First-principles data

DFT-PBEsol run on γ-TiAl [P4/mmm], at 10 GPa finished: calculated band gap = 0.0 eV [expt.: TiAl (phase not stated) at ambient pressure: band gap 0 eV (metallic, no gap)]
DFT-r2SCAN run on CsCl-type GaCo, using the CoAl cell parameters finished: elastic constant C12 = 202.9 GPa, elastic constant C44 = 139.3 GPa, largest spin moment on one atom = 0.419 μB, Poisson's ratio (Hill average) = 0.366, longitudinal speed of sound in a polycrystal = 5.602 km/s, transverse speed of sound in a polycrystal = 2.573 km/s